First-principles data

1. clean β-Si3N4(10-10) surface, Cl atom (bonded to H, and to Si of the surface) of intact adsorbed HCl, adsorption density 0.76 nm⁻²: r2SCAN on r2SCAN+rVV10 geometries (remark: at best metastable, as a reacted form is lower) Cl Bader charge (ground state) -0.36 e
2. Ge-Ge bond cleavage by F⁻ in the germanium cluster model GeH2(GeH3)-GeH3 in water, extra explicit H2O: 6, etchant: 1 mol/L, pathway: direct, no adduct: ωB97M-V/C-PCM//B3LYP-D4 (remark: this method missed its lab check; no saddle was found, so a constrained structure stands in for it) relative free energy of TS2 at 25 °C (Ge-O bond formation, separated reactants taken as zero) 143.7 kJ/mol
3. α-cristobalite SiO2(101) with 4.9 single silanols per nm², reaction O-SbCl2* + Sb(SiMe3)3 → O-SbCl(Sb(SiMe3)2)* + SiMe3Cl (ligand swap with a co-reactant; following O-H* + SbCl3 → O-SbCl2* + HCl; the grafted Sb is bonded to one O of the surface), 1.63 nm² cell: transition-state theory on rev-vdW-DF2//r2SCAN+rVV10 (remark: not checked against measurements) log10 k_ads→TS (k in s⁻¹) at 100 °C 1.5, log10 k_ads→TS (k in s⁻¹) at 200 °C 3.8, log10 k_ads→TS (k in s⁻¹) at 300 °C 5.4, log10 k_ads→TS (k in s⁻¹) at 400 °C 6.4
4. initially bare (10-10) surface of GaN after replacing 1.0 N per nm² with 3 Br each, reaction N(surface) + 3/2 Br2(g) → 3 Br(surface) + 1/2 N2(g), A = 0.99 nm² per surface cell: RPBE//r2SCAN+rVV10 (remark: not checked against measurements) mean differential reaction energy over the range from zero to this coverage -4.08 eV
5. alpha-Ga2O3 (R-3c), interstitial Mg, charge +2, no free-carrier scattering, 1e20 defects/cm³, averaged over directions: r2SCAN + T-matrix and Boltzmann transport (remark: this method missed its lab check on dopants that give free carriers; the defect's scattering is probably a little low) LTC at 300 K with a 20 nm boundary MFP 5.09 W m-1 K-1, LTC at 300 K with a 100 nm boundary MFP 7.54 W m-1 K-1, LTC at 300 K with a 1000 nm boundary MFP 11.1 W m-1 K-1
6. amorphous multicomponent oxide with In, Ga and Zn cations in a mole ratio of 1:1:2, Ga atom (bonded to 4 O; 2.61 Å from the defect) at interstitial H (charge +1; as a hydroxyl; nearest metals Zn at 2.4 Å, Zn at 2.6 Å, Ga at 2.6 Å, In at 2.8 Å and Ga at 2.8 Å): DFT-r2SCAN (remark: such values missed their lab check; a learned potential made the glass) ⁷¹Ga quadrupolar coupling constant C_Q -16.8 MHz, electric field gradient asymmetry parameter 0.65
7. alpha-Al2O3, Co interstitial (Co_i), within the relaxation time approximation at 300 K, 1 × 10^20 defects per cm^3, each with charge +1 and 2 unpaired electrons, no scattering by free carriers: r2SCAN + T-matrix and Boltzmann transport (remark: this method missed its lab check on dopants that give free carriers; the defect's scattering is probably a little low; leaves out scattering by the defect's spin or reorientation) frequency at which the cumulative κL reaches 50% of its total 3.9 THz, phonon mean free path Λ corresponding to a normalized cumulative thermal conductivity of 50% 55 nm
8. gas-phase dissociative ionization e⁻ + SiCl3(NEtMe) → SiCl3⁺ + NEtMe + 2 e⁻: CCSD(T)//ωB97X-D3(BJ) (remark: not checked against measurements) 0 K thermochemical threshold energy 12.08 eV
9. amorphous InGaO_x (In/Ga = 1/5), Ga atom (bonded to 4 O; 2.99 Å from the defect) at an O vacancy holding one H (charge +1; as H on metal; the missing O was bonded to 4 Ga; nearest metals Ga at 1.9 Å, Ga at 2.1 Å, Ga at 2.5 Å, Ga at 2.7 Å and Ga at 3.0 Å): DFT-r2SCAN (remark: not checked against measurements; a learned potential made the glass; the structure isn't a minimum in HSE06; includes a lasting rearrangement of the glass; without the cell's charged background, about 0.2 eV higher per unit of positive charge; with the core hole its sign may differ) initial-state chemical shift of the Ga 1s binding energy from its mean in the defect-free film -0.17 eV, initial-state Ga 1s core-level binding energy shift relative to the same atom in the defect-free structure 0.04 eV
10. amorphous multicomponent oxide with In, Ga and Zn cations in a mole ratio of 1:1:4, In atom (bonded to 5 O; 2.92 Å from the defect) at interstitial H (charge -1; as H on metal; nearest metals Zn at 1.6 Å, Zn at 1.7 Å, In at 2.9 Å, In at 2.9 Å and Zn at 3.0 Å): HSE06 on r2SCAN geometries (remark: such values missed their lab check, which had only other elements; a learned potential made the glass; usually not the lowest form at this charge) C_Q(¹¹⁵In) -273 MHz
11. free-standing 6-cation-layer (0001) slab of hexagonal P-3m1 La2O3, hkl referred to a 3.9×3.9×6.1 Å cell, p(2×2) surface cell, clean surfaces, 1 Lu substituting La per 53 Å², dopants at the film centre: PBEsol on r2SCAN+rVV10 geometries (remark: not checked against measurements) solution energy (taking up bixbyite Lu2O3 and giving off hexagonal La2O3) 0.688 eV per Lu, doping-induced change in vacuum-level offset (absolute value) 0.22 eV
12. 4H-SiC, B-Be pair (B_Si–Be_Si), energetically preferred configuration in each charge state: DFT-HSE06 (remark: not checked against measurements) acceptor level (0/-) above Ev 0.30 eV, pressure coefficient of the (0/-1) charge transition level with respect to the valence band edge 0 meV/GPa, pressure coefficient of the (0/-1) transition level relative to the conduction band, as depth below the CBM 2 meV/GPa